Simulation summary

We ran PET-MAD-S 1.6 (machine-learned potential) on In2Ga3P4Sb [R3m] (+1.6% biaxial strain in the (0001) plane) (remark: without LO-TO splitting) and found that its top optical phonon is 367 cm⁻¹.

When CdHg2ZnTe4 [P-4m2] (-1% biaxial strain in the (110) plane) is calculated with DFT-HSE06 (remark: without LO-TO splitting), the top optical phonon is 174 cm⁻¹.

We ran EAM (force field) on cubic Cu$_{4}$AuZr [F-43m, #216] (remark: without LO-TO splitting) and found that its top optical phonon is 359 cm⁻¹.

When monoclinic Ca$_{5}$S$_{4}$Se [C2/m, #12] is calculated with PET-OMat-S (machine-learned potential) (remark: without LO-TO splitting), the top optical phonon is 265 cm⁻¹.

When C54-titanium disilicide (+2.4% uniaxial strain along [100]) is calculated with DFT-PBEsol (remark: without LO-TO splitting), the top optical phonon is 435 cm⁻¹.

We ran PET-OMAD-S (machine-learned potential) on orthorhombic Cu$_{2}$HgSiS$_{2}$Se$_{2}$ [Fmm2, #42] (remark: without LO-TO splitting) and found that its top optical phonon is 458 cm⁻¹.

When BaCaBiBr [R-3m] is calculated with DFT-r2SCAN (remark: without LO-TO splitting), the top optical phonon is 170 cm⁻¹.

When rhombohedral In$_{5}$PSb$_{4}$ [R3m, #160] (+3% biaxial strain in the (0001) plane, other dimensions held) is calculated with DFT-PBEsol (remark: without LO-TO splitting), the top optical phonon is 276 cm⁻¹.